According to r2SCAN meta-GGA, an In atom (bonded to 6 O; 2.71 Å from the defect) at interstitial H (charge -1; as a hydroxyl; nearest metals Zn at 2.2 Å, Zn at 2.3 Å, In at 2.5 Å, In at 2.6 Å and In at 2.7 Å) in amorphous InGaZnO4 cooled from the melt at 270 K/ps (remark: such values missed their lab check, which had only other elements; a learned potential made the glass; metals trap two of the electrons, and in HSE06 such forms are almost never as stable as charge +1; includes a lasting rearrangement of the glass) has a C_Q (e²qQ/h) of ¹¹⁵In of -147 MHz and an electric-field-gradient (EFG) asymmetry η of 0.80. According to r2SCAN meta-GGA, an In atom (bonded to 5 O at 2.06 to 2.23 Å) in amorphous In2O3 (defect-free, quenched sample 3) (remark: such values missed their lab check, which had only other elements; a learned potential made the glass) has a C_Q (e²qQ/h) of ¹¹⁵In of 320 MHz and an electric-field-gradient (EFG) asymmetry η of 0.68. According to r2SCAN meta-GGA, an In atom (bonded to 5 O; 3.77 Å from the defect) at an O vacancy holding two H (charge +2; as one H on metal and a hydroxyl; the missing O was bonded to 2 In, 1 Ga and 1 Zn; nearest metals In at 1.6 Å, Ga at 2.4 Å, In at 2.5 Å, Zn at 2.8 Å and In at 3.7 Å) in In-Ga-Zn oxide (amorphous, 4:1:1 metal atomic ratio) (remark: such values missed their lab check, which had only other elements; a learned potential made the glass) has a C_Q (e²qQ/h) of ¹¹⁵In of -229 MHz and an electric-field-gradient (EFG) asymmetry η of 0.76. At the r2SCAN with semicore states level, an In atom (bonded to 5 O at 2.14 to 2.21 Å) in amorphous In-Ga-Zn oxide (In:Ga:Zn = 10:1:1) (defect-free, quenched sample 4) (remark: such values missed their lab check, which had only other elements; a learned potential made the glass) shows a C_Q (e²qQ/h) of ¹¹⁵In of 201 MHz. At the LAK on r2SCAN geometries level, an In atom (bonded to 5 O; to 6 O without the defect; 2.41 Å from the defect) at an O vacancy (charge +2; the missing O was bonded to 2 In and 1 Zn; nearest metals In at 2.2 Å, Zn at 2.4 Å, In at 2.4 Å, In at 3.1 Å and Zn at 3.2 Å) in In-Ga-Zn oxide (amorphous, 2:1:1 metal atomic ratio) (remark: such values missed their lab check, which had only other elements; a learned potential made the glass) shows a C_Q (e²qQ/h) of ¹¹⁵In of -158 MHz. According to r2SCAN with semicore states, an In atom (bonded to 5 O at 2.07 to 2.21 Å) in In-Ga-Zn oxide (amorphous, 3:1:2 metal atomic ratio) (defect-free, quenched sample 1) (remark: such values missed their lab check, which had only other elements; a learned potential made the glass) has a C_Q (e²qQ/h) of ¹¹⁵In of -141 MHz. At the r2SCAN with semicore states level, an In atom (bonded to 6 O at 2.13 to 2.45 Å) in amorphous In-Ga oxide (In:Ga = 3:1) (defect-free, quenched sample 2) (remark: such values missed their lab check, which had only other elements; a learned potential made the glass) shows a C_Q (e²qQ/h) of ¹¹⁵In of -114 MHz. According to r2SCAN meta-GGA, an In atom (bonded to 5 O; to 6 O without the defect; 3.55 Å from the defect) at an O vacancy holding two H (charge +2; as one H on metal and a hydroxyl; the missing O was bonded to 1 In and 3 Zn; nearest metals In at 2.0 Å, Zn at 2.1 Å, Zn at 2.3 Å, Zn at 2.8 Å and Zn at 3.1 Å) in In-Ga-Zn oxide (amorphous, 3:1:1 metal atomic ratio) (remark: such values missed their lab check, which had only other elements; a learned potential made the glass) has a C_Q (e²qQ/h) of ¹¹⁵In of 262 MHz and an electric-field-gradient (EFG) asymmetry η of 0.47. At the r2SCAN meta-GGA level, an In atom (bonded to 6 O at 2.07 to 2.61 Å) in In-Ga-Zn oxide (amorphous, 5:1:3 metal atomic ratio) (defect-free, quenched sample 2) (remark: such values missed their lab check, which had only other elements; a learned potential made the glass) shows a C_Q (e²qQ/h) of ¹¹⁵In of -280 MHz and an electric-field-gradient (EFG) asymmetry η of 0.52.